First-principles data

[PBE] 2-manganese tetraphosphide in No. 2 (remark: doubtful: it includes the strain energy of another functional's geometry): ΔE relative to I4/mmm = -575.8 meV atom⁻¹